DFT results

Crystal	Symmetry	Method	Volume [A^3/atom]
Co3Si3Ge	Cm	DFT-HSE06	12.5